DFT results

* Ti2TaNbC4 [P2/m]: HSE06 mean atomic volume 10.5 Å3/atom